Computed values

An F atom (bonded to Ti of the surface) of reacted SiMe3F (split into C3H9Si (on Si and Ti) and F (on Ti)) on clean C54-TiSi2(001) (coverage 0.64 per nm²) was studied in r²SCAN ΔSCF on r²SCAN+rVV10 geometries (remark: not checked against measurements; the thin slab distorts; the surface is metastable, as it has a lower form; other products may be lower), where its core-level F 1s binding-energy shift (relative to F bonded to Si in gaseous SiMe3F, after adding the adsorbate-free surface's work function) equals -4.27 eV, its initial-state part of the F 1s shift (relative to F bonded to Si in gaseous SiMe3F, after adding the adsorbate-free surface's work function) equals -0.63 eV and its final-state (screening) part of the F 1s shift (relative to F bonded to Si in gaseous SiMe3F, after adding the adsorbate-free surface's work function) equals -3.64 eV.